Ge, Sr_Ge, charge -2, Sr relaxed off the site, like an interstitial beside a vacancy
functional: HSE06
remark: its small supercell probably lowers the symmetry; from a small supercell, whose images affect the defect strongly
Sr–Ge distance for the 3 nearest Ge atoms among the neighbors of Sr and of its initial site: 2.92 angstrom
Sr–Ge distance (4th nearest Ge among the neighbors of Sr and of its original site): 2.97 angstrom
Sr–Ge distance (5th nearest Ge among the neighbors of Sr and of its original site): 3.26 angstrom

amorphous indium gallium oxide with an atomic In:Ga ratio of 2:1, O atom (bonded to 1 In and 2 Ga; 2.85 Å from the defect) at an O vacancy (charge 0; the missing O was bonded to 3 In and 1 Ga; nearest metals In at 2.0 Å, In at 2.1 Å, In at 2.1 Å, Ga at 2.3 Å and Ga at 4.0 Å)
functional: LAK on r2SCAN geometries
remark: such values missed their lab check; a learned potential made the glass; it may ionize in a larger cell
C_Q(¹⁷O): 4.63 MHz